| crystal | space group | method | superconducting transition temperature from anisotropic Eliashberg theory with the r2SCAN functional [K] |
|---|---|---|---|
| CuCa₃Sr | P2₁/m | anisotropic Eliashberg theory in r2SCAN | 0.0 |
| Sc₃AsTe₂ | C2/c | anisotropic Eliashberg theory in r2SCAN | 0.0 |
| Mo₂Sc₅C₇ | Cmmm | anisotropic Eliashberg theory in r2SCAN | 0.0 |
| SmPdGa | Pnma | anisotropic Eliashberg theory in r2SCAN | 1.5 |